DFT results

formula & case & method & Te 5p share of the extra electron's orbital in the fragmented anion [%] & root-mean-square radius of the extra electron's orbital in the fragmented anion [Å] \\
\hline
gaseous TeH(iPr) & name: hydrido(isopropyl)tellurium & ωB97M-V//ωB97X-D3(BJ) & 96 & 1.8 \\